DFT results

gaseous SiClBr2, name: dibromochlorosilyl radical by ωB97M-V//ωB97X-D3(BJ) → adiabatic ionization energy 7.60 eV
gaseous SiHFI2, name: fluorodiiodosilane by r²SCAN-D4//ωB97X-D3(BJ) → adiabatic ionization energy 9.37 eV
gaseous SeO3, name: selenium trioxide by CCSD(T)//ωB97X-D3(BJ) (remark: not checked against measurements) → adiabatic ionization energy 12.52 eV, vertical electron affinity 1.49 eV, anion vertical detachment energy 3.98 eV
gaseous InCl2(NEtMe), name: dichloro(ethylmethylamido)indium by ωB97M-V//ωB97X-D3(BJ) (remark: not checked against measurements; the ion is at best metastable) → adiabatic ionization energy 7.94 eV
gaseous GaFCl2, name: dichlorofluorogallium by CCSD(T)//ωB97X-D3(BJ) (remark: not checked against measurements) → adiabatic ionization energy 11.83 eV, vertical electron affinity 0.50 eV, adiabatic electron affinity 1.83 eV, anion vertical detachment energy 3.21 eV
gaseous Co(CO)2(NO), name: dicarbonyl(nitrosyl)cobalt by PBE0-D3(BJ)//ωB97X-D3(BJ) (remark: not checked against measurements) → adiabatic ionization energy 7.57 eV, vertical electron affinity 1.30 eV, adiabatic electron affinity 1.77 eV, anion vertical detachment energy 2.08 eV
gaseous CF3, name: trifluoromethyl radical by ωB97M-V//ωB97X-D3(BJ) → adiabatic ionization energy 8.91 eV, adiabatic electron affinity 1.84 eV
gaseous AlCl2(py), name: dichloro(pyridine)aluminium by ωB97M-V//ωB97X-D3(BJ) (remark: not checked against measurements) → adiabatic ionization energy 5.35 eV
gaseous HfF4(OH2), name: aquatetrafluorohafnium by r²SCAN-D4//ωB97X-D3(BJ) (remark: not checked against measurements; DFT may falsely share the charge between the ion's pieces) → adiabatic ionization energy (the cation is in loosely held pieces) 11.76 eV
gaseous SBr2, name: sulfur dibromide by r²SCAN-D4//ωB97X-D3(BJ) → adiabatic ionization energy 8.89 eV
gaseous CI4, name: tetraiodomethane by CCSD(T)//ωB97X-D3(BJ) (remark: not checked against measurements) → adiabatic ionization energy (the cation is rearranged) 8.96 eV, vertical electron affinity 1.55 eV, adiabatic electron affinity 2.22 eV, anion vertical detachment energy 2.16 eV
gaseous [GaF3]2, name: gallium trifluoride dimer by PBE0-D3(BJ)//ωB97X-D3(BJ) (remark: not checked against measurements) → adiabatic ionization energy 13.01 eV, vertical electron affinity 1.15 eV, adiabatic electron affinity (the anion is rearranged) 2.40 eV, anion vertical detachment energy (the anion is rearranged) 5.20 eV
gaseous Co, name: cobalt atom by ωB97M-V//ωB97X-D3(BJ) (remark: not checked against measurements) → adiabatic ionization energy 7.25 eV
gaseous CF3CFCN by ωB97M-V//ωB97X-D3(BJ) (remark: not checked against measurements) → adiabatic ionization energy 10.20 eV
gaseous GeClBr, name: bromochlorogermylene by B2GP-PLYP-D3(BJ)//ωB97X-D3(BJ) (remark: not checked against measurements) → adiabatic ionization energy 9.81 eV, vertical electron affinity 1.24 eV, adiabatic electron affinity 1.51 eV, anion vertical detachment energy 1.69 eV
gaseous GeH2, name: germylene by r²SCAN-D4//ωB97X-D3(BJ) (remark: not checked against measurements) → adiabatic ionization energy (the cation is in loosely held pieces) 8.90 eV, vertical electron affinity 1.26 eV, adiabatic electron affinity 1.30 eV, anion vertical detachment energy 1.28 eV
gaseous GeH2(NHMe), name: dihydrido(methylamido)germanium by ωB97M-V//ωB97X-D3(BJ) (remark: not checked against measurements) → adiabatic ionization energy 6.59 eV
gaseous CH2FCHCH by ωB97M-V//ωB97X-D3(BJ) (remark: not checked against measurements) → adiabatic ionization energy (the cation is rearranged) 7.80 eV
gaseous Mn(CO)4, name: tetracarbonylmanganese by ωB97M-V//ωB97X-D3(BJ) (remark: far from the other functionals; a ground state's spin is unsure) → adiabatic ionization energy 6.46 eV
gaseous BH(NMe2)2, name: bis(dimethylamino)borane by r²SCAN-D4//ωB97X-D3(BJ) (remark: not checked against measurements) → adiabatic ionization energy 7.26 eV
gaseous TiCl2I, name: dichloroiodotitanium by B2GP-PLYP-D3(BJ)//ωB97X-D3(BJ) (remark: not checked against measurements) → adiabatic ionization energy 8.35 eV, adiabatic electron affinity 2.18 eV
gaseous V(NEtMe)3, name: tris(ethylmethylamido)vanadium by B2GP-PLYP-D3(BJ)//ωB97X-D3(BJ) (remark: not checked against measurements; spin-contaminated) → adiabatic ionization energy (the cation is rearranged) 5.36 eV
gaseous NCl2Br, name: bromodichloroamine by r²SCAN-D4//ωB97X-D3(BJ) (remark: not checked against measurements) → adiabatic ionization energy 9.23 eV, vertical electron affinity 1.57 eV, adiabatic electron affinity (the anion is much stretched) 2.87 eV, anion vertical detachment energy (the anion is much stretched) 3.45 eV
gaseous GeF3I, name: trifluoroiodogermane by r²SCAN-D4//ωB97X-D3(BJ) (remark: not checked against measurements) → adiabatic ionization energy 10.58 eV, adiabatic electron affinity 2.19 eV
gaseous CH3OCH2C(CH3)OH by ωB97M-V//ωB97X-D3(BJ) (remark: not checked against measurements) → adiabatic ionization energy 5.85 eV
gaseous ZrI3, name: zirconium triiodide by ωB97M-V//ωB97X-D3(BJ) (remark: not checked against measurements) → adiabatic ionization energy 7.55 eV
gaseous SbCl2(NHMe), name: dichloro(methylamido)antimony by B2GP-PLYP-D3(BJ)//ωB97X-D3(BJ) (remark: not checked against measurements; the ion is at best metastable) → adiabatic ionization energy 8.66 eV
gaseous GaMe2Br, name: bromodimethylgallium by r²SCAN-D4//ωB97X-D3(BJ) (remark: not checked against measurements) → adiabatic ionization energy 9.05 eV, adiabatic electron affinity 0.61 eV, anion vertical detachment energy 1.61 eV
gaseous c-C5H10, name: cyclopentane by r²SCAN-D4//ωB97X-D3(BJ) → adiabatic ionization energy 9.82 eV
gaseous CrCp2, name: bis(cyclopentadienyl)chromium by B2GP-PLYP-D3(BJ)//ωB97X-D3(BJ) (remark: this method's mean absolute error is over its lab check's limit) → adiabatic ionization energy 5.36 eV
gaseous C5Me5, name: pentamethylcyclopentadienyl radical by ωB97M-V//ωB97X-D3(BJ) → adiabatic ionization energy 6.84 eV, adiabatic electron affinity 1.26 eV
gaseous WCl4(SMe), name: tetrachloro(methanethiolato)tungsten by ωB97M-V//ωB97X-D3(BJ) (remark: not checked against measurements) → adiabatic ionization energy 8.43 eV